We ran HSE06 on Na8GeO6 [P63cm, No. 185] and found that its computed lowest direct bandgap is 3.27 eV and its computed band gap in the presence of spin-orbit coupling is 3.14 eV.
When C17H13NO2 [P21, No. 4] is calculated with HSE06, the computed lowest direct bandgap is 2.79 eV and the computed band gap in the presence of spin-orbit coupling is 2.76 eV.
When CrLiNa2F6 [P21/c, No. 14] is calculated with HSE06, the computed lowest direct bandgap is 5.95 eV.
We ran HSE06 on C11H14ClNOS [P21, No. 4] and found that its computed lowest direct bandgap is 3.61 eV and its computed band gap in the presence of spin-orbit coupling is 3.50 eV.
When Al2SrBa2P4 [C2/m, No. 12] is calculated with HSE06, the computed lowest direct bandgap is 1.06 eV and the computed band gap in the presence of spin-orbit coupling is 0.95 eV.
When 1T-zirconium disulfide is calculated with HSE06, the computed lowest direct bandgap is 2.39 eV and the computed band gap in the presence of spin-orbit coupling is 1.67 eV. When ZrS2 (P-3m1) is measured, the band gap is 1.68 eV (C6, indirect).
When C7H7N5 [P21/c, No. 14] is calculated with r2SCAN+rVV10, the computed lowest direct bandgap is 2.68 eV.
We ran HSE06 on Ga2Sr2S5 [Pbca, No. 61] and found that its computed lowest direct bandgap is 3.72 eV and its computed band gap in the presence of spin-orbit coupling is 3.71 eV.
We ran HSE06 on Rh3MnNa3S8 [R-3m, No. 166] and found that its computed lowest direct bandgap is 1.34 eV.
We ran HSE06 on BeZnTe2 [P-4m2, No. 115] and found that its computed lowest direct bandgap is 2.79 eV, its computed band gap in the presence of spin-orbit coupling is 2.22 eV and its computed direct band gap with SOC is 2.48 eV.
When RuMnTiSb [F-43m, No. 216] is calculated with HSE06, the computed lowest direct bandgap is 1.98 eV, the computed band gap in the presence of spin-orbit coupling is 1.15 eV and the computed direct band gap with SOC is 1.94 eV.
We ran HSE06 on YCrMoO6 [P-31c] and found that its computed lowest direct bandgap is 2.83 eV.